Computed values

formula, space group, system, theory, remark, result
Ta2NbAg6, R-3m, -, GGA-PBEsol, -, bulk elastic modulus 167 GPa
orthorhombic ZrSnSe₄, Imm2, "two-dimensional structure, 1-layer-thick film", r2SCAN+rVV10, doubtful, ionization potential (IP) 5.71 eV
triclinic Ag₂Zn₂InGaS₆, P1, -, SCAN, doubtful: it includes the strain energy of another functional's geometry, formation energy -0.70 eV per atom
orthorhombic Al₄CO₄, Cmc2₁, "P_Al (site 1 of 3), dopant: P, 6.25%", HSE06 hybrid DFT, -, calculated largest energy gap near the Fermi level 2.621 eV; calculated energy gap between occupied and unoccupied states 2.621 eV
tetragonal RbK₂OsO₄(100) surface, I4̄m2, 6.3 Å thick film, GGA-PBEsol, -, electron affinity 2.89 eV
beta-K2SO4-type Ba₂SiO₄, -, "Ga_Si, substituted fraction x = 1/4", AM05, -, total magnetization of the cell 0.987 μ_B; highest spin magnetic moment among all atomic sites 0.291 μ_B
In3AlAs2Sb2, Pmm2, "neutral As vacancy (next to 2 Al and 2 In), 32-atom cell, from the pure elements", TM, doubtful: it includes the strain energy of another functional's geometry, defect formation energy 2.98 eV
Cs2OsO2Cl4, I4/mmm, "(100) surface, 10.8 Å film", HSE06 hybrid DFT, -, calculated minimum direct energy gap 3.038 eV
Hf3Au5, P4/mmm, -, r2SCAN+rVV10, -, average DOS within approximately ±0.2 eV of the Fermi level 0.486 states/eV per atom
ZrTi4Ir, C2/m, -, GGA-PBEsol, -, average DOS within approximately ±0.2 eV of the Fermi level 1.226 states/eV per atom
AgZnGaSe3, Cm, "(010) surface, 4.0 Å film", GGA-PBEsol, -, ionization potential (IP) 5.50 eV
rhombohedral Rh₂Ni₃(101̄1) surface, R3̄m, 6.7 Å thick film, HSE06 hybrid DFT, doubtful, work function Φ 4.35 eV
rhombohedral Y₈GeP₃Te₄, R3̄m, "neutral Teᵢ, 32-site supercell", DFT-LDA, -, average DOS within approximately ±0.4 eV of the Fermi level 0.339 states/eV per atom
tetragonal LaScPt₂Zn(100) surface, I4̄m2, 8.1 Å thick film, r2SCAN+rVV10, -, calculated VBM–CBM gap 0.00 eV
trigonal PtNiCu₂Al₆, P3m1, "Si_Al (site 6 of 6), substituted fraction x = 1/24", GGA-PBEsol, -, substitution energy E_sub 0.70 eV
tetragonal Zn₂OS(110) surface, I4̄2d, 7.0 Å thick film, HSE06 hybrid DFT, -, calculated minimum direct energy gap 2.987 eV
monoclinic FeAs₄(001) surface, C2/m, 13.9 Å thick film, HSE06 hybrid DFT, -, work function Φ 4.90 eV
tetragonal CaMn₄Ge₆(001) surface, I4̄2m, 8.7 Å thick film, HSE06 hybrid DFT, -, magnetization M 1.13 μB per atom
monoclinic K₂SrZn₂S₄, C2/m, -, PET-OMat-S (machine-learned potential), -, bulk elastic modulus 23 GPa
trigonal Rb₂LiCrBr₆(101̄0) surface, P3̄m1, 12.6 Å thick film, HSE06 hybrid DFT, -, magnetization M 0.30 μB per atom
monoclinic Cu₄ScInAl₂S₄Se₄, C2, -, GGA-PBEsol, -, volume 20.9 Å3/atom
CsCuZrSe3, Cmcm, "neutral Zr vacancy, 36-atom cell", r2SCAN+rVV10, "doubtful: the moment doesn't fit the electron count, so bands are partly filled on this k-mesh", calculated largest energy gap near the Fermi level 0.477 eV; calculated energy gap between occupied and unoccupied states 0.000 eV
trigonal Sc₃Au₂CuZn₃, P31m, "neutral Hᵢ, 27-site supercell", r2SCAN meta-GGA, -, maximum atomic displacement in the host lattice 0.151 Å
Mg2FeO4, Fddd, "neutral O interstitial, 28-atom cell, from the pure elements", MS1, doubtful: it includes the strain energy of another functional's geometry, defect formation energy 1.67 eV